First-principles data

Task: estimate the r2SCAN+rVV10 result for In(SeO3)Cl [Pbca].
Answer: Cl 3p electron count per atom (filled states) 5.4, chlorine 3p band centre (filled states only, valence band top at zero) -1.64 eV, O 2p electron count per atom (filled states) 4.8 and oxygen 2p band centre (filled states only, valence band top at zero) -2.59 eV

Task: estimate the DFT (r2SCAN) result for ordered BaCu3Ga0.5Al0.5 [R-3m].
Answer: DOS(EF) 0.46 per eV per atom

Q: What does DFT (r2SCAN) give for SrLaPd5Ge2 [P4/mmm]?
A: The interband part of Im ε(ω) at a photon energy of 0.5 eV is 37, the interband part of Im ε(ω) at a photon energy of 0.75 eV is 20, the interband part of Im ε(ω) at a photon energy of 1 eV is 17, the interband part of Im ε(ω) at a photon energy of 1.25 eV is 20, the interband part of Im ε(ω) at a photon energy of 1.5 eV is 17 and the interband part of Im ε(ω) at a photon energy of 2 eV is 13.

Task: estimate the DFT (r2SCAN) result for NdZnSbO [P4/nmm].
Answer: EFG tensor eigenvalue Vzz for Zn -1.03 ×10²¹ V/m², electric field gradient asymmetry η at the zinc nucleus 0.00, Zn quadrupolar coupling magnitude 3.04 MHz, frequency of the uppermost Zn NQR line 0.912 MHz, EFG tensor eigenvalue Vzz for Sb 4.14 ×10²¹ V/m² and electric field gradient asymmetry η at the antimony nucleus 0.00

Q: What does GW (G0W0@r2SCAN) give for Ba4Nb2TeO12 [R3m]?
A: The computed bandgap is 4.98 eV.

Q: What does DFT (r2SCAN) give for Rh3In2Se2 [R-3m]?
A: The unscreened Drude plasma energy is 2.98 eV, the smallest principal Drude plasma energy ħω_p is 2.84 eV, the lowest volume plasmon energy Ep is 14.44 eV, the interband absorption onset energy is 0.39 eV, the solar absorptance αs (opaque) is 51 % and the visible transmittance T_vis at a film thickness of 10 nm is 32 %.

Task: estimate the DFT (r2SCAN) result for Ti2IrPdCu2Al2 [P-4m2].
Answer: bulk modulus K 176 GPa

Q: What does r2SCAN+rVV10 give for Ba2Au [P-3m1]?
A: The mean atoms-in-molecules (AIM) basin volume for Ba is 49.1 Å³ and the mean atoms-in-molecules (AIM) basin volume for Au is 48.4 Å³.

Q: What does DFT (r2SCAN) give for Ba3Pd7Au2 [R-3m]?
A: The electronic density of states N(EF) with SO coupling is 0.22 per eV per atom.

Q: What does r2SCAN+U shifted to the HSE06 gap give for PbInCrF6 [P-31c]?
A: The long-wavelength limit of the optical refractive index n∞ is 1.83, the optical dielectric constant is 3.35, the RI at 589 nm is 1.90, the long-wavelength birefringence is 0.049, the birefringence Δn at 589 nm is 0.060 and the νd is 15.

Q: What does hybrid DFT (HSE06) give for Cs2CaCl4 [I4/mmm]?
A: The computed bandgap is 6.52 eV.

Q: What does DFT (r2SCAN) give for Pt5Cu2 [C2/c]?
A: The dNN(Pt–Cu) is 2.67 angstrom and the nearest-neighbour spacing d(Pt–Pt) is 2.67 angstrom.

Task: estimate the DFT (r2SCAN) result for SrMgPt2Ga2 [P-3m1].
Answer: wavelength at the reflectance minimum 400 nm and reflectance at the dip 40 %

Q: What does r2SCAN shifted to the HSE06 gap give for Ca3ThZr2N6 [C2/m]?
A: The refractive index at 589 nm nearly normal to the ab plane is 2.97, the nb(589 nm) is 3.24 and the refractive index at 589 nm in a direction 4° from the a axis is 3.25.

Q: What does r2SCAN+U give for SrMg2NiF8 [Cmmm]?
A: The cell volume per atom is 12.8 Å³/atom.

Q: What does DFT (r2SCAN) give for ScVGe [P4/nmm]?
A: The volume scaling exponent of the magnetic moment is 0.26 and the bulk modulus of elasticity is 121 GPa.

Q: What does DFT (r2SCAN) give for L12 LuAl3 [Pm-3m]?
A: The EFG tensor eigenvalue Vzz for Lu is 0.00 ×10²¹ V/m², the EFG tensor eigenvalue Vzz for Al is 2.13 ×10²¹ V/m², the electric field gradient asymmetry η at the aluminum nucleus is 0.00, the Al quadrupolar coupling magnitude is 7.54 MHz and the frequency of the uppermost Al NQR line is 2.26 MHz.

Task: estimate the DFT (r2SCAN) result for Li8HfO6 [R-3].
Answer: O quadrupolar coupling magnitude 0.622 MHz and frequency of the uppermost O NQR line 0.174 MHz

Task: estimate the r2SCAN+rVV10 result for Li2Tl2PuSe4 [C2/m].
Answer: average electron effective mass 6.20 m_e

Task: estimate the DFT (r2SCAN) result for LaAg2 [P6/mmm].
Answer: modulus of rigidity (G) 16.1 GPa, Young's modulus 44.2 GPa, Poisson's ratio σ 0.38, crystal density 7.93 g/cc, bulk modulus of elasticity 52.0 GPa and universal anisotropy index (5G_V/GR + KV/KR − 6) 0.70

Task: estimate the DFT (r2SCAN) result for Y2Pd3Sn5 [Cmc21].
Answer: ħω_p 2.25 eV, Fermi velocity vF (rms) 3.09 ×10⁵ m/s, ρλ 34.9 ×10⁻¹⁶ Ω m², ωp,min 1.56 eV, ħω_p (max) 2.64 eV and ρλ product along the best axis 28.1 ×10⁻¹⁶ Ω m²

Q: What does r2SCAN shifted to the HSE06 gap give for Ca3Al2P4 [C2/c]?
A: The long-wavelength limit of the optical refractive index n∞ is 2.76, the optical dielectric constant is 7.64, the RI at 589 nm is 3.07, the long-wavelength birefringence is 0.130, the birefringence Δn at 589 nm is 0.184 and the E_onset (direct absorption, α = 1/μm) is 2.64 eV.

Task: estimate the DFT (r2SCAN) result for Y2AgSn [Amm2].
Answer: modulus of rigidity (G) 38.0 GPa, Young's modulus 96.2 GPa, Poisson's ratio σ 0.27, crystal density 6.31 g/cc, bulk modulus of elasticity 67.6 GPa and universal anisotropy index (5G_V/GR + KV/KR − 6) 0.66

Task: estimate the DFT (r2SCAN) result for Sc3Mg2Zr2 [Cmmm].
Answer: width of the energy range where the principal components of Re ε differ in sign 0.00 eV and mean interband ε″ (800–2500 nm) 39

Q: What does r2SCAN+SOC give for ReNClF5 [P21/m]?
A: The Eg (r2SCAN+SOC) is 2.05 eV.

Q: What does DFT (r2SCAN) give for Fe2Ir3Zn [P4/mmm]?
A: The ρλ product along the least favorable axis is 22.4 ×10⁻¹⁶ Ω m² and the spin polarisation of the current is 50 %.

Q: What does DFT (r2SCAN) give for Hf3Ni2Pd2As4 [Pm]?
A: The electronic density of states N(EF) with SO coupling is 0.10 per eV per atom.

Task: estimate the DFT (r2SCAN) result for Sc2CrCo5B2 [P4/mbm].
Answer: cell volume per atom 11.2 Å³/atom

Q: What does DFT (r2SCAN) give for Ti4SiN2S [P-6m2]?
A: The σ_abs/V for a small spherical nanoparticle in water at λ = 400–700 nm is 19 μm²/μm³ and the σ_abs/V for a small spherical nanoparticle in water at λ = 700–1350 nm is 5.0 μm²/μm³.

Task: estimate the DFT (r2SCAN) result for Y2BiSbO8 [Cmmm].
Answer: cell volume per atom 13.8 Å³/atom

Task: estimate the DFT (r2SCAN) result for Gd2Cu2Cd [P4/mbm].
Answer: Cd 4d electron count per atom (filled states) 9.9 and centre of gravity of the occupied Cd 4d states with respect to the Fermi energy -8.79 eV

Q: What does DFT (r2SCAN) give for Sr2Pt6SiB [R-3m]?
A: The σ_abs/V for a small spherical nanoparticle in water at λ = 400–700 nm is 18 μm²/μm³ and the σ_abs/V for a small spherical nanoparticle in water at λ = 700–1350 nm is 4.3 μm²/μm³.